Simulation summary

Task: estimate the r2SCAN+D3(BJ)-ATM result for a (100) slab of Y₃CuO (Cmcm, no. 63) (3.6 Å film) (remark: doubtful: it includes the strain energy of another functional's geometry).
Answer: surface formation energy 1.11 J/m^2

Q: What does WC give for the (001) surface of Pt3Sn4 (C2/m) (16.2 Å film) (remark: doubtful: it includes the strain energy of another functional's geometry)?
A: The surface formation energy is 0.91 J/m^2.

Task: estimate the DFT (LDA) result for ordered Zr₀.₂₅Ti₀.₇₅Se₂ (P3̄m1, no. 164) (remark: doubtful: it includes the strain energy of another functional's geometry).
Answer: TiSe₂–ZrSe₂ mixing energy (P3̄m1 endmembers as reference) 17.08 meV/atom

Q: What does DFT (PBEsol) give for tin incorporated on the antimony sublattice (Sn_{Sb}) (site 1 of 2) in Ca₈Sb₅Te (I4̄, no. 82) (1 in 10) (remark: doubtful: the average over energy may be far from the value at the Fermi level itself, and can even change the other way)?
A: The mean density of states in a window of roughly ±0.4 eV centred on E_F is 0.382 states/eV per atom.